Calculated properties

Calculations on Cd₈Hg₂Te₃SSe₆ in Pm, no. 6 with GGA-PBEsol yield a ΔE_mix vs. R3m Cd₄HgS₂Se₃ and R3m Cd₄HgTe₂Se₃ of 2.012 meV atom⁻¹.